{"compound": "Bi3AlO6", "space_group": "P2_1, monoclinic", "method": "a learned potential, harmonic, on a structure that the potential relaxed and DFT didn't", "lowest Γ-point optical phonon frequency from a machine-learned potential (negative if imaginary) [cm⁻¹]": 55, "MLIP highest zone-center phonon frequency without the non-analytical correction [cm⁻¹]": 759, "lowest vibrational wavenumber among modes that double the unit cell (machine-learned force field, negative when imaginary) [cm⁻¹]": 28, "imaginary soft-mode frequency from an ML potential (most negative value, 0 if none) [cm⁻¹]": 0, "maximum phonon frequency (machine-learning potential) [cm⁻¹]": 823, "⟨ωph⟩ (ML potential) [cm⁻¹]": 302}
{"compound": "CsHf6Zr3N12", "space_group": "P31m, trigonal", "method": "a learned potential, harmonic, on a structure that the potential relaxed and DFT didn't", "lowest Γ-point optical phonon frequency from a machine-learned potential (negative if imaginary) [cm⁻¹]": 27, "MLIP highest zone-center phonon frequency without the non-analytical correction [cm⁻¹]": 706, "lowest vibrational wavenumber among modes that double the unit cell (machine-learned force field, negative when imaginary) [cm⁻¹]": 7, "imaginary soft-mode frequency from an ML potential (most negative value, 0 if none) [cm⁻¹]": 0, "maximum phonon frequency (machine-learning potential) [cm⁻¹]": 730, "⟨ωph⟩ (ML potential) [cm⁻¹]": 344}
{"compound": "La3SiTe2", "space_group": "I4/mmm, tetragonal", "method": "a learned potential, harmonic, on a structure that the potential relaxed and DFT didn't", "lowest Γ-point optical phonon frequency from a machine-learned potential (negative if imaginary) [cm⁻¹]": 42, "MLIP highest zone-center phonon frequency without the non-analytical correction [cm⁻¹]": 279, "lowest vibrational wavenumber among modes that double the unit cell (machine-learned force field, negative when imaginary) [cm⁻¹]": 26, "imaginary soft-mode frequency from an ML potential (most negative value, 0 if none) [cm⁻¹]": 0, "maximum phonon frequency (machine-learning potential) [cm⁻¹]": 279, "⟨ωph⟩ (ML potential) [cm⁻¹]": 125}
{"compound": "CuNb7S16", "space_group": "P2/c, monoclinic", "method": "a learned potential, harmonic, on a structure that the potential relaxed and DFT didn't", "lowest Γ-point optical phonon frequency from a machine-learned potential (negative if imaginary) [cm⁻¹]": 41, "MLIP highest zone-center phonon frequency without the non-analytical correction [cm⁻¹]": 410, "lowest vibrational wavenumber among modes that double the unit cell (machine-learned force field, negative when imaginary) [cm⁻¹]": 26, "imaginary soft-mode frequency from an ML potential (most negative value, 0 if none) [cm⁻¹]": 0, "maximum phonon frequency (machine-learning potential) [cm⁻¹]": 410, "⟨ωph⟩ (ML potential) [cm⁻¹]": 248}
{"compound": "CuAlZrSiN4", "space_group": "Pc, monoclinic", "method": "a learned potential, harmonic, on a structure that the potential relaxed and DFT didn't", "lowest Γ-point optical phonon frequency from a machine-learned potential (negative if imaginary) [cm⁻¹]": 99, "MLIP highest zone-center phonon frequency without the non-analytical correction [cm⁻¹]": 877, "lowest vibrational wavenumber among modes that double the unit cell (machine-learned force field, negative when imaginary) [cm⁻¹]": 73, "imaginary soft-mode frequency from an ML potential (most negative value, 0 if none) [cm⁻¹]": 0, "maximum phonon frequency (machine-learning potential) [cm⁻¹]": 986, "⟨ωph⟩ (ML potential) [cm⁻¹]": 456}
{"compound": "Mn8CoNiPt6", "space_group": "Ama2, orthorhombic", "method": "a learned potential, harmonic, on a structure that the potential relaxed and DFT didn't", "lowest Γ-point optical phonon frequency from a machine-learned potential (negative if imaginary) [cm⁻¹]": 55, "MLIP highest zone-center phonon frequency without the non-analytical correction [cm⁻¹]": 278, "lowest vibrational wavenumber among modes that double the unit cell (machine-learned force field, negative when imaginary) [cm⁻¹]": 36, "imaginary soft-mode frequency from an ML potential (most negative value, 0 if none) [cm⁻¹]": 0, "maximum phonon frequency (machine-learning potential) [cm⁻¹]": 278, "⟨ωph⟩ (ML potential) [cm⁻¹]": 166}
{"compound": "Ba15Sr7GdCrAs16", "space_group": "P1, triclinic", "method": "a learned potential, harmonic, on a structure that the potential relaxed and DFT didn't", "lowest Γ-point optical phonon frequency from a machine-learned potential (negative if imaginary) [cm⁻¹]": 19, "MLIP highest zone-center phonon frequency without the non-analytical correction [cm⁻¹]": 186, "lowest vibrational wavenumber among modes that double the unit cell (machine-learned force field, negative when imaginary) [cm⁻¹]": 4, "imaginary soft-mode frequency from an ML potential (most negative value, 0 if none) [cm⁻¹]": 0, "maximum phonon frequency (machine-learning potential) [cm⁻¹]": 193, "⟨ωph⟩ (ML potential) [cm⁻¹]": 103}